Calculations on the random-alloy phase of In₀.₉₃₈V₀.₀₆₂N [P6₃mc] with r2SCAN yield a mixing energy of 29.8 meV/atom, an interaction parameter of 1.018 eV per shared site, a density of 6.75 g/cm³ and a volume above Vegard's law of 0.9 %.

Calculations on the random-alloy phase of Ga₀.₆₃₃Mn₀.₃₆₇Sb [F-43m] with r²SCAN+rVV10 yield a mixing energy of 19.7 meV/atom, an interaction parameter of 0.170 eV per shared site, a net spin moment of 0.73 μB/atom, a density of 5.37 g/cm³ and a volume above Vegard's law of 0.0 %.

With r2SCAN, we obtain for the random-alloy phase of CaCuRhSi₂ [I4/mmm] a mixing energy of 35.2 meV/atom, an interaction parameter of 0.352 eV per shared site, a density of 5.33 g/cm³ and a volume above Vegard's law of 0.3 %.

Calculations on the random-alloy phase of Ti₃.₆₆₇V₁.₃₃₃Te₄ [I4/m] with r2SCAN yield a mixing energy of 4.8 meV/atom, an interaction parameter of 0.044 eV per shared site, a density of 6.01 g/cm³ and a volume above Vegard's law of 1.2 %.

Calculations on the random-alloy phase of Zn₀.₇₃₃Cr₀.₂₆₇Te [F-43m] with r²SCAN+rVV10 yield a mixing energy of 28.5 meV/atom, an interaction parameter of 0.291 eV per shared site, a net spin moment of 0.53 μB/atom, a density of 5.51 g/cm³ and a volume above Vegard's law of -0.2 %.

With r2SCAN, we obtain for the random-alloy phase of TiHfSi (Ti fraction 0.25) [Pnma] a mixing energy of 15.6 meV/atom, an interaction parameter of 0.167 eV per shared site, a density of 8.79 g/cm³ and a volume above Vegard's law of 0.5 %.

With r2SCAN, we obtain for the random-alloy phase of Sc₀.₂₅Zr₀.₇₅Au₃ [Pmmn] a mixing energy of -0.7 meV/atom, an interaction parameter of -0.015 eV per shared site, a density of 15.31 g/cm³ and a volume above Vegard's law of 0.0 %.

Calculations on the random-alloy phase of Hf₃Ge₀.₅Si₁.₅ [P4/mbm] with r2SCAN yield a mixing energy of 1.2 meV/atom, an interaction parameter of 0.016 eV per shared site, a density of 11.24 g/cm³ and a volume above Vegard's law of 0.0 %.

With r²SCAN+rVV10, we obtain for the random-alloy phase of Pb₀.₄₈₆Ba₀.₅₁₄Se [Fm-3m] a mixing energy of 18.3 meV/atom, an interaction parameter of 0.147 eV per shared site, a density of 6.37 g/cm³ and a volume above Vegard's law of 0.4 %.

Calculations on a random alloy of Al0.75Sc0.25F3 [R-3c] with r2SCAN yield a mixing energy of 16.4 meV/atom, an interaction parameter of 0.350 eV per shared site, a density of 3.16 g/cm³ and a volume above Vegard's law of -2.6 %.

With r²SCAN+U, we obtain for the random-alloy phase of ZnVFeO₄ [Fd-3m] a mixing energy of 6.5 meV/atom, an interaction parameter of 0.091 eV per shared site, a net spin moment of 0.00 μB/atom, a density of 5.23 g/cm³ and a volume above Vegard's law of 0.1 %.

Calculations on the random-alloy phase of BiSb₃Te₃ [R-3m] with r²SCAN+rVV10 yield a mixing energy of 2.8 meV/atom, an interaction parameter of 0.026 eV per shared site, a density of 6.90 g/cm³ and a volume above Vegard's law of 0.3 %.